DFT results

## strontium fluorotitanate (SrTiF₆) (R3̄m)
DFT-PBEsol results
remark: doubtful
hole mass (harmonic mean over directions): 2.826 m_e

## Ni₅In (Cmmm), (100) surface, slab thickness = 7.3 Å
DFT-HSE06 results
remark: doubtful: it includes the strain energy of another functional's geometry
surface energy: 1.32 J/m2

## Pb7S5Se2 (R-3m)
HISS results
theoretical widest gap near the Fermi level: 0.957 eV
theoretical gap between filled and empty levels: 0.957 eV

## SiC₃N₄ (Pm)
DFT-HSE06 results
theoretical band gap: 2.64 eV